DFT results

Nb3WMo4 (space group P4/mmm, no. 123), Ti_{W} defect, 1 in 4
functional: HSE06 hybrid DFT
remark: doubtful
energy of substitution: 0.0 eV

Ti4AgZn (space group P4/mmm, no. 123)
functional: DFT (PBEsol)
remark: without LO-TO splitting
ω_max(Γ): 287 cm^-1

Hf2TiS5Se (space group Cm, no. 8), two-dimensional structure, 1 layer
functional: HISS
EA: 5.2 eV

MgZnRhO4 (space group Imma, no. 74), Fe_{Rh} defect, 1 in 4
functional: r²SCAN+rVV10
average DOS within approximately ±0.4 eV of the Fermi level: 0.255 states/eV per atom
spin polarization around the Fermi energy: -62.97 %
total spin moment per cell: 7 μ_B
maximum spin magnetic moment on a single atom: 3.346 μ_B

Ta2NbWC3 (space group R3m), (11-20) surface, 4.6 Å film
functional: DFT (PBEsol)
surface energy: 3.4 J m⁻²

kesterite Cu2ZnGeS4 (space group I-4), W substituting for Ge, 1 in 4
functional: HSE06 hybrid DFT
theoretical largest energy gap near the Fermi level: 1.185 eV
theoretical E_LUMO − E_HOMO: 1.185 eV
total spin moment per cell: 2 μ_B
maximum spin magnetic moment on a single atom: 1.163 μ_B
experiment: undoped Cu2ZnGeS4 (kesterite, I-4): band gap 1.85 eV (direct)

La2Ru3CoGa4 (space group P-4m2), neutral La interstitial, 30-atom cell
functional: DFT (PBEsol)
remark: doubtful: two programs disagree under PBEsol
maximum spin magnetic moment on a single atom: 0.151 μ_B

Ba4PdCuZn2 (space group P-6m2, no. 187), (11-20) face, 6.7 Å film
functional: HSE06 hybrid DFT
theoretical electronic band gap: 0.0 eV

DyTiGe, (001) slab, about 8 Å thick, with Sc for the outermost Dy
functional: rev-vdW-DF2+U
average DOS within approximately ±0.2 eV of the Fermi level: 0.908 states/eV per atom
maximum spin magnetic moment on a single atom: 0.001 μ_B

Y5Ge6 (space group Cmmm), Sb substituting for Ge (9-fold site), 1 in 18
functional: TM
remark: doubtful: it includes the strain energy of another functional's geometry
energy of substitution: 0.3 eV

Nb2V2C3 (space group R3m, no. 160), Ta_{Nb} defect (6-fold site), 1 in 8
functional: HSE06 hybrid DFT
average DOS within approximately ±0.4 eV of the Fermi level: 0.367 states/eV per atom

ordered In0.2Ga0.8P0.4Sb0.6 (space group R3m, no. 160)
functional: MACE-MPA-0 (machine-learned potential)
remark: without LO-TO splitting
ω_max(Γ): 336 cm^-1